First-principles data

CoNiGeSi [#11], +1% (010) biaxial strain by MACE-MPA-0 (machine-learned potential) → energy relative to the unstrained cell 0.995 meV/atom, mean in-plane stress, positive in tension 1.236 GPa
ordered In0.5Ga0.5N [#156], +1.5% (0001) biaxial strain by r²SCAN → energy relative to the unstrained cell 5.545 meV/atom, mean in-plane stress, positive in tension 4.443 GPa
FeCo7 [Cmm2], +1% uniaxial strain along [010] by MACE-MPA-0 (machine-learned potential) → energy relative to the unstrained cell 1.038 meV/atom, uniaxial stress, positive in tension 2.994 GPa
Ba2AgSb [#225], +3% (001) biaxial strain, out-of-plane dimension fixed by optB88-vdW → energy relative to the unstrained cell 15.15 meV/atom, mean in-plane stress, positive in tension 2.060 GPa
oxyvanite (V3O5), -3% (001) biaxial strain, out-of-plane dimension fixed by CHGNet 0.3.0 (machine-learned potential) → energy relative to the unstrained cell 22.23 meV/atom, mean in-plane stress, positive in tension -12.19 GPa
CdZnSe2 [P-4m2], +3% biaxial strain in the (001) plane by Stillinger-Weber (force field) → energy relative to the unstrained cell 13.89 meV/atom, mean in-plane stress, positive in tension 2.857 GPa
AlB2-type LuSi2, +0.5% (0001) biaxial strain by MACE-MPA-0 (machine-learned potential) → energy relative to the unstrained cell 0.524 meV/atom, mean in-plane stress, positive in tension 0.937 GPa
CdMg5Te6 [#5], +2% uniaxial deformation along [010], cell otherwise fixed by PET-MAD-S 1.6 (machine-learned potential) → energy relative to the unstrained cell 2.576 meV/atom, uniaxial stress, positive in tension 1.453 GPa